Calculated properties

crystal; space group; theory; volume [Å^3/atom]
Ta₄Ru₃Al intermetallic; P4/mmm, #123; PET-OMAD-S (machine-learned potential); 15.8
TiCu₄Al intermetallic; F4̄3m, #216; DFT-PBEsol; 12.8